{"compound": "hexagonal LaBeGa (0001) surface", "space_group": "No. 187", "method": "r2SCAN", "surface energy [J/m2]": 1.32}
{"compound": "tetragonal MgAu (114) surface", "space_group": "No. 141", "method": "r2SCAN", "surface energy [J/m2]": 0.86}
{"compound": "rhombohedral FeMoF6 (0001) surface", "space_group": "No. 148", "method": "r²SCAN+U", "surface energy [J/m2]": 0.98}
{"compound": "zinc silicate phase II (101) surface", "method": "PBEsol", "surface energy [J/m2]": 1.04}
{"compound": "luzonite Cu3AsS4 (110) surface", "method": "r²SCAN+rVV10", "surface energy [J/m2]": 0.54}
{"compound": "half-Heusler LiInSn (111) surface", "method": "r²SCAN+rVV10", "surface energy [J/m2]": 0.68}
{"compound": "Ni8Be3AlSi4", "space_group": "R3", "system": "(2-1-13) surface, no spin", "method": "r2SCAN", "surface energy [J/m2]": 2.20}
{"compound": "tetragonal LiMgCo2Mn4S8 (001) surface", "space_group": "No. 111", "method": "r2SCAN", "surface energy [J/m2]": 0.87}
{"compound": "hexagonal GaTi3N2 (10-10) surface", "space_group": "No. 194", "method": "r2SCAN", "surface energy [J/m2]": 2.21}
{"compound": "cubic RaZrO3 (310) surface", "space_group": "No. 221", "method": "r2SCAN", "surface energy [J/m2]": 1.31}
{"compound": "Na2O", "space_group": "Fm-3m", "system": "(110) surface", "method": "r2SCAN", "surface energy [J/m2]": 0.60}
{"compound": "GaBS3", "space_group": "R-3c", "system": "(11-23) surface", "method": "r2SCAN", "surface energy [J/m2]": 0.13}
{"compound": "trigonal Mo2C (dimolybdenum carbide)", "space_group": "No. 162", "system": "(11-21) surface plane", "method": "r2SCAN", "surface energy [J/m2]": 2.50}
{"compound": "Re3Co", "space_group": "Pm-3n", "system": "(111) surface, no spin", "method": "PBEsol", "surface energy [J/m2]": 3.28}
{"compound": "tetragonal Cu2GaBS4 (111) surface", "space_group": "No. 121", "method": "r²SCAN+rVV10", "remark": "may be polar", "surface energy [J/m2]": 0.76}
{"compound": "monoclinic KLiLa5MoTc4O18 (101) surface", "space_group": "No. 7", "method": "r2SCAN", "surface energy [J/m2]": 1.27}
{"compound": "rhombohedral Cu2CrV3S8 (01-12) surface", "space_group": "No. 166", "method": "r²SCAN+rVV10", "surface energy [J/m2]": 0.77}
{"compound": "NaTcO(AsO4)", "space_group": "Pna21", "system": "(210) surface", "method": "r2SCAN", "surface energy [J/m2]": 0.67}
{"compound": "ScZrTa4C4", "space_group": "R-3m", "system": "(10-17) surface", "method": "r2SCAN", "surface energy [J/m2]": 2.56}
{"compound": "perovskite samarium tantalum oxynitride (101) surface", "method": "r²SCAN+rVV10", "surface energy [J/m2]": 1.89}
{"compound": "Li2O", "space_group": "P63/mmc", "system": "(10-10) surface", "method": "r2SCAN", "surface energy [J/m2]": 0.10}
{"compound": "orthorhombic CsRbCu4F12 (110) surface", "space_group": "No. 31", "method": "r²SCAN+rVV10", "surface energy [J/m2]": 0.63}
{"compound": "tetragonal Li2Ba2Mn6P4OSe2 (107) surface", "space_group": "No. 139", "method": "r2SCAN", "surface energy [J/m2]": 0.66}
{"compound": "tetragonal Zr2TaTc2C3 (112) surface", "space_group": "No. 139", "method": "r2SCAN", "surface energy [J/m2]": 2.25}